CrCu2InO4 (C2/m) | DFT (r2SCAN) (remark: not the ground state; doubtful) | hole mass (harmonic mean over directions): 1.958 m_e
W2AuPd3 (Pmm2) | DFT (r2SCAN) | lattice constant a: 2.769 Å | lattice constant b: 3.999 Å | lattice constant c: 8.245 Å | density: 16.07 g/cm³ | mean distance to the nearest neighbour: 2.704 Å | shortest distance from Pd to its first shell of neighbours: 2.688 Å
Hg6Se4TeS (Cm) | DFT (PBEsol) | energy of formation: -0.19 eV/atom
inverse Heusler Mn2CoSi (F-43m) | DFT (r2SCAN) (remark: doubtful) | density: 7.300 g/cm³ | mean distance to the nearest neighbour: 2.441 Å | lattice constant a: 5.637 Å | mean distance from the Co site to its 8 nearest neighbours: 2.441 Å
Cu2P2PbSr (P-3m1) | DFT (PBEsol) | elastic constant C33: 98.52 GPa | elastic constant C44: 33.60 GPa | Poisson's ratio (Hill average): 0.299 | longitudinal speed of sound in a polycrystal: 4.340 km/s | transverse speed of sound in a polycrystal: 2.325 km/s | elastic Debye temperature: 286.3 K
AlIn5P6 (P-4m2) | DFT (r2SCAN) | lowest optical phonon at the zone centre (negative if imaginary): 50.69 cm⁻¹ | mean lattice thermal conductivity at 300 K: 31.64 W/(m K) | lattice thermal conductivity across the c axis at 300 K: 36.08 W/(m K) | mean lattice thermal conductivity at 300 K with a single isotope of each element: 31.78 W/(m K)
AlIn2N4Sc (R-3m) | hybrid DFT (HSE06) | calculated smallest direct gap: 2.917 eV
C4Mo2SiZr (P3m1), +0.5% (10-10) biaxial strain | DFT (r2SCAN) | lowest optical phonon at the zone centre (negative if imaginary): 84.40 cm⁻¹
CoIr4 (I4/m) | AM05 | volume: 13.3 Å³/atom
LaLuSi2O7 (C2) | MACE-MPA-0 (machine-learned potential) (remark: without LO-TO splitting) | top optical phonon: 967 cm-1
ordered Si0.5Ge0.5 (R3), P = 2.5 GPa | GFN1-xTB (tight binding) | volume: 20.6 Å³/atom
CaGeNiSi2 (I4mm) | hybrid DFT (HSE06) | volume: 16.6 Å³/atom
NbO8TaY2 (P2) | r2SCAN+rVV10 (remark: doubtful: it includes the strain energy of another functional's geometry) | energy of formation: -3.62 eV/atom
AgInMg2Te4 (I-42m) | r2SCAN+D4 | energy of formation: -0.70 eV/atom
Co4GeMn3 (I4/mmm) | DFT (r2SCAN) | lattice constant a: 4.016 Å | lattice constant c: 11.39 Å | density: 8.550 g/cm³ | mean distance to the nearest neighbour: 2.455 Å | shortest distance from Co to its first shell of neighbours: 2.452 Å | longest distance from Co to its first shell of neighbours: 2.466 Å
NiPt5Cu4Ga2 (C2/m), at 12 GPa | DFT (PBEsol) (remark: without LO-TO splitting) | top optical phonon: 272 cm-1
KLuTe2 (R-3m) | DFT (PBEsol) | energy of formation: -1.31 eV/atom
PdNi2AgSn2 (Cmmm), +2.4% biaxial strain in the (100) plane | PET-OMat-S (machine-learned potential) | volume: 18.8 Å³/atom
Ca3Se4Sn (P4/mmm) | hybrid DFT (HSE06) | lattice constant a: 4.218 Å | lattice constant c: 11.97 Å | density: 4.325 g/cm³ | mean distance to the nearest neighbour: 2.978 Å | shortest distance from Se to its first shell of neighbours: 2.970 Å | longest distance from Se to its first shell of neighbours: 3.018 Å
ordered K0.5Na1.5S (P-4m2) | DFT (PBEsol) | bulk modulus: 26 GPa
Cs3RhF6 (R-3) | DFT (PBEsol) | volume: 20.8 Å³/atom
Ti3Fe6In2Ga (Immm) | DFT (LDA) (remark: doubtful: it includes the strain energy of another functional's geometry) | energy of formation: -0.30 eV/atom
Ti4As4Te3Se (C2) | DFT (r2SCAN) | energy of formation: -0.81 eV/atom
KBa2ReO6 (Fm-3m) | DFT (PBEsol) | volume: 15.9 Å³/atom